Simulation summary

| Formula | Symmetry | Method | Result | experiment |
|---|---|---|---|---|
| rutile iridium(IV) oxide | - | DFT-PBEsol | calculated density 11.81 g/cc; density of states at the Fermi level 0.46 per eV per atom | density = 11.7 g/cm³ |
| tetragonal CaIrSi₃ | I4mm | r2SCAN+rVV10 | calculated density 6.12 g/cc; decomposition energy (negative if stable) -9 meV per atom; atomisation energy per atom 5.52 eV atom⁻¹; density of states at the Fermi level 0.37 per eV per atom | - |
| LiB2N2I | Imm2 | rev-vdW-DF2 | calculated density 2.78 g/cc; decomposition energy (negative if stable) 37 meV per atom | - |
| trigonal CuAl₂Se₃Br₂ | P-3m1 | r2SCAN+D4 | volume 26 Å³/atom | - |